First-principles data

| crystal | symmetry | case | functional | remark | M_tot per cell [μB] | largest on-site spin moment [μB] |
|---|---|---|---|---|---|---|
| Cd2HgO3 | Cm | neutral mercury vacancy, 30-atom cell | PBEsol | doubtful: the moment doesn't fit the electron count, so bands are partly filled on this k-mesh | 1.481 | 0.167 |
| ZrVSi2O7 | C2 | neutral interstitial hydrogen, 33-atom cell | PBEsol | - | 8 | 2.324 |